- Ir2Ni2SiGe3 (Pm, No. 6), at a pressure of 16 GPa: PET-OMat-S (machine-learned potential) volume 13.3 Å³ per atom
- Sn2GeSe3 (P-3m1, No. 164): PBEsol lattice constant a 4.111 Å, lattice constant c 10.11 Å, density 6.138 g/cm³, mean distance to the nearest neighbour 2.889 Å, shortest distance from Ge to its first shell of neighbours 2.820 Å, longest distance from Ge to its first shell of neighbours 2.820 Å
- Y3Fe6Si2 (Im-3m, No. 229): PBE volume 15.6 Å³ per atom
- TiRuO3 (R3c, No. 161), -3% isotropic strain within the (0001) plane: r2SCAN energy relative to the unstrained cell 11.89 meV/atom, mean in-plane stress, positive in tension -6.522 GPa
- HfZrTi2Si8 (C222, No. 21), sheared by +2.4% between the [100] and [001] axes: LAK density of states within about 0.4 eV of the Fermi level 0.307 states/eV per atom
- SnMgO2, nanosheet, uniaxial Δa/a0 = -3%, with a the shortest lattice vector: optB88-vdW uniaxial stress, positive in tension -0.781 N/m
- ZrTiCo2Sb2 (P-4m2, No. 115): r²SCAN+rVV10 hole mass (harmonic mean over directions) 1.112 m_e
- Ge5Si3 (Amm2, No. 38), at a pressure of 5 GPa: SevenNet-l3i5 (machine-learned potential) volume 21.1 Å³ per atom